When the (11-20) facet of hexagonal HfMoN2 [#187] (4.4 Å thick layer) is calculated with PET-OMAD-S (machine-learned potential), the surface energy is 2.3 J/m².

When the (010) facet of monoclinic Te2GeO6 [#14] (10.3 Å thick layer) is calculated with PET-OMAD-S (machine-learned potential), the surface energy is 0.5 J/m².

When the (100) facet of tetragonal Ag3Al [#139] (6.0 Å thick layer) is calculated with GGA-PBEsol, the surface energy is 1.2 J/m².

When the (100) facet of tetragonal Hg4ZnTe5 [#119] (7.0 Å thick layer) is calculated with GGA-PBE, the surface energy is 0.1 J/m².

When the (100) surface of PtPdGeSi [Pmn21] (7.2 Å film) is calculated with PET-MAD-S 1.6 (machine-learned potential), the surface energy is 1.4 J/m².

We ran GGA-PBEsol on the (001) facet of orthorhombic PdGe (12.4 Å thick layer) and found that its surface energy is 1.5 J/m².

We ran GGA-PBE on the (100) surface of GaAl2As3 [I-4m2] (4.0 Å film) (remark: doubtful: it includes the strain energy of another functional's geometry) and found that its surface energy is 0.5 J/m².

We ran GGA-PBE on the (100) facet of tetragonal CsLiTeO4 [#82] (12.1 Å thick layer) and found that its surface energy is 0.2 J/m².

When the (110) facet of B2 IrAl (8.5 Å thick layer) is calculated with GGA-PBE (remark: doubtful: it includes the strain energy of another functional's geometry), the surface energy is 1.9 J/m².

We ran GGA-PBEsol on the (010) facet of orthorhombic InSc2N3 [#71] (4.5 Å thick layer) and found that its surface energy is 1.1 J/m².

When the (11-20) surface of HgMgSeTe [R3m] (6.7 Å film) is calculated with r²SCAN+D4 (remark: doubtful: it includes the strain energy of another functional's geometry), the surface energy is 0.4 J/m².

We ran MACE-MPA-0 (machine-learned potential) on the (11-20) surface of InAuNiSn [P3m1] (4.2 Å film) and found that its surface energy is 0.7 J/m².

When the (010) surface of SnSi3CGe3 [Cm] (3.8 Å film) is calculated with GGA-PBEsol, the surface energy is 0.9 J/m².

When the (001) surface of TaNb2CN2 [Immm] (14.0 Å film) is calculated with GGA-PBE (remark: doubtful: it includes the strain energy of another functional's geometry), the surface energy is 1.6 J/m².

When the (001) facet of orthorhombic ZnBi [#61] (4.2 Å thick layer) is calculated with GGA-PBE, the surface energy is 0.2 J/m².

When the (100) facet of tetragonal HfO2 (5.3 Å thick layer) is calculated with LDA, the surface energy is 2.1 J/m².

We ran GGA-PBEsol on the (11-20) surface of In3P2As [P3m1] (8.3 Å film) (remark: doubtful: it includes the strain energy of another functional's geometry) and found that its surface energy is 0.6 J/m².

We ran LDA on the (10-10) facet of trigonal Co2NiSi6 [#164] (6.5 Å thick layer) and found that its surface energy is 2.2 J/m².

When the (100) facet of tetragonal CaMnSi [#129] (9.8 Å thick layer) is calculated with PBE+D2 (remark: doubtful: it includes the strain energy of another functional's geometry), the surface energy is 1.5 J/m².

When the (10-10) facet of greenockite (CdS) (7.3 Å thick layer) is calculated with PET-OMat-S (machine-learned potential), the surface energy is 0.3 J/m².

When the (11-20) facet of rhombohedral InAl4P3As2 [#160] (8.0 Å thick layer) is calculated with PBE+D3(BJ) (remark: doubtful: it includes the strain energy of another functional's geometry), the surface energy is 1.0 J/m².

When the (001) facet of tetragonal PdCu3As2 [#115] (5.9 Å thick layer) is calculated with MACE-MPA-0 (machine-learned potential), the surface energy is 0.5 J/m².

When the (100) facet of tetragonal SrCaTi2O6 [#121] (5.5 Å thick layer) is calculated with GGA-PBE, the surface energy is 0.7 J/m².

When the (100) surface of Sr2Pt2Cd [Immm] (6.8 Å film) is calculated with r²SCAN (remark: doubtful: it includes the strain energy of another functional's geometry), the surface energy is 0.8 J/m².

We ran r²SCAN on the (001) facet of beta-Na3SbS4 (17.8 Å thick layer) and found that its surface energy is 0.3 J/m².

When the (10-10) facet of trigonal K2TiF6 [#164] (5.0 Å thick layer) is calculated with PET-MAD-S 1.6 (machine-learned potential), the surface energy is 0.3 J/m².

We ran GGA-PBEsol on the (101) facet of tetragonal Fe2B [#140] (6.4 Å thick layer) and found that its surface energy is 3.2 J/m².

We ran PBEsol+D3(BJ) on the (010) facet of monoclinic In2AlP3 [#9] (10.5 Å thick layer) (remark: doubtful: it includes the strain energy of another functional's geometry) and found that its surface energy is 0.9 J/m².

When the (010) surface of CrB4 [Pnnm] (5.4 Å film) is calculated with r²SCAN, the surface energy is 4.2 J/m².

When the (11-20) surface of PtAu [R-3m] (8.4 Å film) is calculated with GGA-PBEsol, the surface energy is 1.8 J/m².

We ran PET-MAD-S 1.6 (machine-learned potential) on the (11-20) facet of trigonal Ga2AlP2As [#156] (5.9 Å thick layer) and found that its surface energy is 0.9 J/m².

We ran LDA on the (110) facet of B2 CoFe [#221] (12.1 Å thick layer) (remark: doubtful: it includes the strain energy of another functional's geometry) and found that its surface energy is 2.7 J/m².